First-principles data

[HSE06] β-Ga2O3, Be-on-Ga substitution neighboring a Fe-on-Ga substitution, charge -1, spin 5/2, on the Ga site with 4 O at a mean 1.84 Å and the Ga site with 6 O at a mean 2.00 Å, about C1 symmetry, nucleus: Ga with 6 O at 1.92 to 2.18 Å, 2.94 Å from the atom with the most spin: quadrupole coupling eQVzz/h of ⁶⁹Ga = 10.8 MHz, field-gradient asymmetry η = 0.72, net spin on the atom (in its Voronoi cell) = 0.003 electrons, net s spin on the atom (in its PAW sphere) = 0.001 electrons, net p spin on the atom (in its PAW sphere) = 0.001 electrons, net d spin on the atom (in its PAW sphere) = 0.001 electrons
[HSE06 on r²SCAN+rVV10 geometries] tetragonal (P42/nmc) HfO2 with Ho on 12.5% of the cation sites and compensating vacancies on 3.12% of the O sites, stress-free, one quasi-random Hf28Ho4O62 cell (remark: not checked against measurements; the tetragonal cell is distorted, and is tetragonal only on average; 4f levels left out): computed band gap (counting any defect levels) = 6.01 eV
[r²SCAN on HSE06 geometries] 4H-SiC, As-on-Si substitution neighboring a Cl-on-C substitution, 4H polytype, charge -1, spin 1/2, on the hexagonal site of C and the hexagonal site of Si, about C1 symmetry, nucleus: As with 3 C at 1.91 Å and 3 Si at 2.52 to 2.53 Å, part of the defect, 4.18 Å from the atom with the most spin (remark: the isotropic part lacks core polarization; in a test radical the isotropic part was over 25% off the all-electron value): isotropic ⁷⁵As hyperfine coupling a = -1.00 MHz, axial ⁷⁵As hyperfine coupling b (A∥ = a + 2b) = -0.03 MHz
[HSE06] α-Al2O3, C-on-O substitution neighboring a Hf-on-Al substitution, lowest formation energy configuration for each q (remark: not checked against measurements): lowest principal value of the elastic dipole (positive if it expands the crystal) (charge +1, Fermi level at the valence band top) = 16.9 eV, middle principal value of the elastic dipole (positive if it expands the crystal) (charge +1, Fermi level at the valence band top) = 23.0 eV, highest principal value of the elastic dipole (positive if it expands the crystal) (charge +1, Fermi level at the valence band top) = 32.2 eV
[rev-vdW-DF2] reaction Ta(N(CH3)2)5(g) + (CH3)2NNH2(g) → TaN(s) + 4 HN(CH3)2(g) + 2 CH3NCH2(g) (remark: this method missed its lab check, putting depositions too far uphill): electronic reaction energy = 0.08 eV, reaction free energy with each gas at 1 bar (200 °C) = -3.28 eV, reaction free energy with each gas at 1 bar (300 °C) = -3.92 eV, reaction free energy with each gas at 1 bar (400 °C) = -4.57 eV
[r²SCAN+rVV10] SiH2Cl2 on unpassivated, bare Nb(110), adsorbed without dissociation, 0.81/nm² (remark: this method missed its lab check; at best metastable, as a reacted form is lower in r2SCAN+rVV10): adsorption energy (negative if bound) = -2.38 eV
[DD-PBE0 on HSE06 geometries] alpha-GaN, Sc-on-Ga substitution neighboring a Zn-on-Ga substitution, charge 0, spin 1/2, about Cs symmetry, nucleus: Ga with 4 N at 1.93 to 1.96 Å, 1.95 Å from the atom with the most spin (remark: the isotropic part lacks core polarization): isotropic ⁶⁹Ga hyperfine coupling a = -78.7 MHz, axial ⁶⁹Ga hyperfine coupling b (A∥ = a + 2b) = 1.27 MHz
[RPBE//rev-vdW-DF2] dissociation of adsorbed (CH3)3CNH2 to adsorbed CH3C(CH2)(CH3)NH2 and H on Ru(0001) with 2.5 preadsorbed acetylacetonate ligands per nm², 1.59 nm² cell, acac: acetylacetonate (remark: the clean surface's cell may differ in width): energy of the transition state less that on the clean surface, both relative to the gas = 0.70 eV
[ωB97M-V//ωB97X-D3(BJ)] the reactant complex of the gas-phase protolysis Al(CH3)2Cl + H2O2 → Al(CH3)(OOH)Cl + CH4, singlet (remark: not checked against measurements): enthalpy at 298 K relative to the separated reactants = -83.3 kJ/mol
[HSE06] interstitial H near the interface of orthorhombic Hf0.5Zr0.5O2(100) on amorphous Al2O3, 0.1 Å into the amorphous Al2O3 from interface 1, bonded to 1 O at charge +1, bonded to 2 Al at charge -1 (remark: one site in one model; its depth differs with its charge): net spin moment (charge state -1) = 0.00 μB, length of the H atom's shortest bond, to Al (charge state -1) = 1.581 Å, intrinsic atomic orbital (IAO) charge of the H atom (charge state -1) = -0.29 e
[rev-vdW-DF2] reaction MoO* → Mo* + O* on Si-terminated Mo3Si(110) precovered with 14.8 Si per nm², 1.35 nm² of surface per periodic cell (remark: this method missed its lab check on clean surfaces' barriers; the surface itself rearranges; an adsorbed state may be short-lived; the layer has a lower arrangement that the search missed; the barrier may be too high, as the path starts above the reactants' lowest state; the saddle has no imaginary mode on a rigid slab; a lower path, on which other bonds change too, may exist): activation barrier from the adsorbed reactant = 0.70 eV
[r²SCAN on r²SCAN+rVV10 geometries] amorphous SiOCN with 11% H (modelled as Si40O40N18C10H14), reaction Si-O + HCl → Si-Cl + H-O of one molecule with one Si-O bond, at one 1.63 Å bond picked for a low transition state and for a low product, with the attacked Si bonded to 4 O, and the leaving O to 2 Si at an angle of 144° to the bond (remark: not checked against measurements; the glass is a bond-switching model): energy of the molecule beside the bond before it reacts (relative to the free gas and the empty glass) = -0.28 eV